DFT results

According to r2SCAN+rVV10, amorphous Sn79Zn21 oxide (remark: a learned potential made the glass) has a density of 6.353 g/cm³, a Young's modulus of 121.110 GPa, a mean coordination of the cations of 5.559, a mean bond length of 2.054 Å and a formation energy of -1.711 eV/atom.
At the r2SCAN level, non-crystalline Fe0.77P0.16C0.07 (remark: a learned potential made the glass) shows a density of 7.11 g/cm³.